First-principles data

Calculations on the band of the O-H stretch of weakly hydrogen-bonded OH bonded to Si (the higher in wavenumber of 2 such; 3 modes per cell) at the reacting site after the step O-SiMe3* + [AlMe2(OiPr)]2 → O-Al2Me3(OiPr)2* + SiMe4 (earlier: SiMe3(NMe2) binds at O-H and loses NMe2 as HNMe2) on α-cristobalite SiO2(101) surface with 4.9 single silanol groups per nm² (slab model with a cell area of 1.6 nm²) with r2SCAN+rVV10 (remark: the product may have lower forms) yield an average length of the stretching bonds of 0.965 angstrom, a longitudinal Cartesian force constant between the bonded atoms of 48.4 eV/Å² and a hydrogen bond length H···C or H···O of 2.44 angstrom.